We ran r2SCAN meta-GGA on Au<sub>2</sub>GaBi (Pmmn) and found that its unscreened Drude plasma frequency ħω_p is 6.04 eV, its minimum Drude plasma frequency over polarization directions is 5.63 eV, its lowest-energy plasmon is 11.66 eV, its plasmonic quality factor −ε<sub>1</sub>/ε<sub>2</sub> at 633 nm is 1.1, its solar absorptivity of the opaque material is 24 % and its light transmittance τ<sub>v</sub> of a 10 nm layer is 21 %.
When SrPd<sub>3</sub>Al<sub>2</sub> (Cmcm) is calculated with r2SCAN meta-GGA, the spectral reflectance R(λ) at 450 nm is 51 %, the spectral reflectance R(λ) at 550 nm is 63 %, the spectral reflectance R(λ) at 633 nm is 69 % and the spectral reflectance R(λ) at 650 nm is 71 %.